PBEsol (partly with r²SCAN force constants) + T-matrix and Boltzmann transport gives Sb on Te's site in ZnTe in F-43m (charge -1, no free-carrier scattering, 1e20 defects/cm³, 300 K, relaxation-time approximation) (remark: the same calculation in r2SCAN missed its lab check on dopants that give free carriers; the defect's scattering is probably a little low; the change in the bonds probably reaches beyond the atoms calculated) a phonon frequency (below which 50% of the heat is carried) of 0.90 THz and a phonon mean free path (below which 50% of the heat is carried) of 590 nm.